DFT results

Formula & Space group & System & Method & Remark & Formation enthalpy [eV] \\
\hline
huntite-type LaFe3B4O12 & - & neutral B vacancy (site 2 of 2), supercell size: 40 atoms, reference: pure elements & GGA-PBEsol & not the ground state & 6.24 \\
HfMoN & P3m1, No. 156 & neutral Hf vacancy, supercell size: 27 atoms, reference: pure elements & SCAN+rVV10 & doubtful: it includes the strain energy of another functional's geometry & 3.84 \\
ordered Ta1.5Nb0.5WRu & Pmm2, No. 25 & neutral Ru vacancy, supercell size: 32 atoms, reference: pure elements & PET-OMat-S (machine-learned potential) & - & 2.54 \\
La2Rh4InSn3 & P-4m2, No. 115 & neutral In-on-Sn antisite (4-fold site), supercell size: 30 atoms, reference: pure elements & PET-MAD-S 1.6 (machine-learned potential) & - & 0.39 \\
ordered Sc0.125In0.75Ga0.125N & C2/m, No. 12 & neutral N vacancy (site 4 of 4), supercell size: 32 atoms, reference: pure elements & r²SCAN & doubtful & 1.96 \\
V5GaB2 & I4/mcm, No. 140 & neutral B vacancy, supercell size: 32 atoms, reference: pure elements & SCAN+rVV10 & doubtful: it includes the strain energy of another functional's geometry & 3.53 \\
InGa3P2Sb2 & P-4m2 & neutral P-on-Sb antisite, 32-atom cell, from the pure elements & GGA-PBEsol & - & -0.44 \\
In2Al4N3P3 & P3m1, No. 156 & neutral Al vacancy (site 3 of 4), supercell size: 48 atoms, reference: pure elements & r²SCAN & - & 5.17 \\
In2Al4P5Sb & P3m1, No. 156 & neutral Al self-interstitial, supercell size: 36 atoms, reference: pure elements & r²SCAN & - & 3.27 \\
Nb3WSeTe7 & Cm, No. 8 & neutral Te self-interstitial, supercell size: 36 atoms, reference: pure elements & HSE & doubtful: it includes the strain energy of another functional's geometry & 2.01 \\
Ti2TaSb & P42/mmc & neutral Ti-on-Sb antisite, 32-atom cell, from the pure elements & r²SCAN & - & 1.01 \\
BaCu2P2 & P4/nmm, No. 129 & neutral P vacancy (4-fold site), supercell size: 30 atoms, reference: pure elements & optPBE-vdW & doubtful: it includes the strain energy of another functional's geometry & 0.23 \\
SrRuGe3 & P63/mmc, No. 194 & neutral Ge vacancy, supercell size: 30 atoms, reference: pure elements & r2SCAN+SOC & doubtful: it includes the strain energy of another functional's geometry & 1.52 \\
PtSiSb & Pbca, No. 61 & neutral Pt-on-Si antisite, supercell size: 24 atoms, reference: pure elements & GGA-PBEsol & - & 2.09 \\
La2Pt3AgGe4 & P-4m2, No. 115 & neutral Ge-on-Pt antisite (5-fold site), supercell size: 30 atoms, reference: pure elements & MACE-MPA-0 (machine-learned potential) & - & 1.62 \\
Co3NiSi2 & Pmn21 & neutral Ni-on-Si antisite (next to 8 Co and 2 Ni), 24-atom cell, from the pure elements & PET-OMat-S (machine-learned potential) & - & 2.12 \\